First-principles data

crystal	system	theory	remark	result
InN (P63mc) with S on 1.39% of the N sites (4.5×10²⁰ cm⁻³)	periodic array of neutral dopants, at the undoped r2SCAN lattice, no spin-orbit coupling	TASK on r²SCAN geometries	the same calculation in HSE06 missed its lab check	Fermi level above the valence band edge 1.762 eV; rise of the absorption edge 1.283 eV; optical effective mass of the electrons 0.308 m_e; unscreened plasma energy 1.41 eV
Zn2SnO4 (P4122) doped to 1.5×10²¹ cm⁻³ with Cl on the O sublattice (3.12% of sites)	periodic array of neutral dopants, site beside 3 Zn and 1 Sn, at the undoped r2SCAN lattice, site symmetry 1, no SOC	HSE06 on r²SCAN geometries	this method missed its lab check	Fermi level above the valence band edge 4.536 eV; rise of the absorption edge 1.309 eV; optical effective mass of the electrons 0.448 m_e; unscreened plasma energy 2.18 eV
ZnO (P63mc) with Lu on 1.39% of the Zn sites (5.9×10²⁰ cm⁻³)	periodic array of neutral dopants, at the undoped r2SCAN lattice, no spin-orbit coupling	TASK on r²SCAN geometries	the same calculation in HSE06 missed its lab check	Fermi level above the valence band edge 2.847 eV; rise of the absorption edge 0.873 eV; optical effective mass of the electrons 0.399 m_e; unscreened plasma energy 1.42 eV
Si3Ge (P-4m2) with Bi on 1.56% of the Ge sites (1.9×10²⁰ cm⁻³)	ordered alloy, periodic array of neutral dopants, at the undoped r2SCAN lattice, no spin-orbit coupling	DFT-r2SCAN	the same calculation in HSE06 missed its lab check; the sampled k-points may miss some valleys	Fermi level above the valence band edge 0.730 eV; optical effective mass of the electrons 0.453 m_e; unscreened plasma energy 0.757 eV